Calculated properties

Calculations on cubic Li$_2$PdH$_6$ (space group Fm$\bar{3}$m, #225) with DFT-r2SCAN yield a formation energy of -0.2 eV per atom.

With DFT-r2SCAN, we obtain for hexagonal Rh$_3$In$_2$Pb (space group P6/mmm, #191) a volume of 20 Å³ per atom.

With DFT-r2SCAN, we obtain for NaCl-type CeP a formation energy of -1.8 eV per atom.

Calculations on rhombohedral Ra$_2$AcBiO$_6$ (space group R3, #146) with r²SCANh yield a calculated band gap of 3.1 eV.

Calculations on orthorhombic RbAlO$_2$ (space group P2$_1$2$_1$2$_1$, #19) with DFT-PBE yield a formation energy of -2.5 eV per atom.

With DFT-r2SCAN, we obtain for orthorhombic MnCoNi$_2$B$_4$ (space group Pmm2, #25) a calculated band gap of 0.0 eV.

Calculations on monoclinic V$_7$O$_3$ (space group C2/m, #12) (treated as non-magnetic) with DFT-r2SCAN yield a shear modulus of 100 GPa and a Young's modulus of 264 GPa.

With DFT-r2SCAN, we obtain for Ti5Mo5Ge2B4 (space group Cm) a formation energy of -0.7 eV per atom.

With DFT-r2SCAN, we obtain for ThCr2Si2-type BaPd$_2$As$_2$ (space group I4/mmm, #139) a states at Fermi level of 0.424 per eV per atom.

Calculations on Sc2O2(SO4) (space group P-4) with DFT-r2SCAN yield a formation energy of -2.8 eV per atom.

Calculations on defect chalcopyrite MgGa$_2$Se$_4$ with DFT-r2SCAN yield a density of 4.45 g/cm³, an energy above competing phases of -15 meV/atom and a cohesive energy of 3.44 eV/atom.

Calculations on rhombohedral Ba$_3$Er$_4$O$_9$ (space group R32, #155) with DFT-r2SCAN yield a density of 7.69 g/cm³.